First-principles data

According to r²SCAN with HSE06 band edges, a N-site vacancy (V_N) in Sr3Co(CN)3 (P6_3/m) has a PL FWHM (300 K, electron capture, initial charge +1) of 0.47 eV.
According to r²SCAN+U+rVV10, the (11-20) surface of CsNiI3 (P63/mmc) (ending in I over CsNiI) has a surface energy γ of 0.23 J m-2.
At the r²SCAN+rVV10 level, PtO2 (platinum oxide) (P6_3mc) shows an electron affinity of the monolayer of 5.16 eV, a layer thickness z_max − z_min from atomic coordinates of 1.89 angstrom, a monolayer strain on release from the crystal of -0.4 %, a d_interlayer (bulk) of 4.12 angstrom and a nearest atom-pair distance across the interlayer gap of 2.89 angstrom.
At the r²SCAN with HSE06 band edges level, a substitutional Ti impurity at the Al site (Ti_Al) in zinc-blende AlAs shows a PL FWHM (300 K, electron capture, initial charge +1) of 0.23 eV.
At the r²SCAN+U level, the (101) face of GdMoO4 (gadolinium molybdenum oxide) (I4_1/amd) (terminated by Gd over 2 O, from the bulk band edges) shows an electron affinity of 2.22 eV.
According to HSE06, the H-F pair (H_i–F_i) in alpha-quartz SiO2 has a total magnetic moment in charge state +1 of 1 μ_B, a total magnetic moment in charge state 0 of 0 μ_B and a total magnetic moment in charge state -2 of 0 μ_B.
At the r²SCAN level, migration of the Au interstitial in In2O3 (indium oxide) (Ia-3) (bixbyite, +3 charge state) shows an E_m (3D) of 1.44 eV.
At the r²SCAN with HSE06 band edges level, an As-on-P antisite defect (As_P) in ordered BeSiAs1.5P0.5 (C2) (Δμ at the growth limit of lowest defect ΔH_f) shows an energy of defect formation with the Fermi level at the gap centre of -0.01 eV.
According to r²SCAN, the (10-11) surface of Ba2LaFe3O9 (P-3m1) (ending in half a plane of FeO2 over BaO, from the bulk band edges) has an ionisation energy of 4.54 eV.
At the r²SCAN with HSE06 band edges level, a substitutional Mg impurity at the Sc site (Mg_Sc) in YSc5N6 (yttrium scandium nitride) (C2/m) (4g site at (0, 0.33, 0), under growth conditions most favorable to the defect) shows an energy of defect formation with the Fermi level at the gap centre of 0.75 eV.
According to HSE06, the (0001) surface of SrMg5P4 (P-3m1) (ending in half a plane of Mg over P, from the bulk band edges) has an ionisation energy of 4.17 eV.
According to r²SCAN, the (101) face of intermetallic HoZn2 (Imma) (terminated by Ho over Ho and, on the other side, terminated by 2 Zn over 2 Zn) has a mean E_surf of 1.51 J m-2 and a mean tensile surface stress averaged over in-plane directions of 0.2 N/m.
At the r²SCAN level, a neutral O-site vacancy (V_O) in lithium niobite (LiNbO2) (O-rich growth conditions) shows a formation energy of 6.02 eV.
At the r²SCAN+rVV10 with HSE06 band edges level, a substitutional Ge impurity at the Sb site (Ge_Sb) in Ca2AuSb (calcium gold antimonide) (Fm-3m) (Δμ at the growth limit of lowest defect ΔH_f) shows an energy of defect formation with the Fermi level at the gap centre of 0.18 eV.
According to r²SCAN on a learned potential's paths, Sn migration by the vacancy mechanism in SnGe3O8 (Immm) (charge: 4, path: the easiest) has an activation energy for migration solely on the moving element's own sublattice of 5.60 eV.
At the r²SCAN level, a random alloy of Sc0.5Mn0.5Pd (P4/mmm) shows a mean magnitude of m_s(Mn) inside atomic spheres of 4.21 μ_B and a mean magnitude of m_s(Sc) inside atomic spheres of 0.07 μ_B.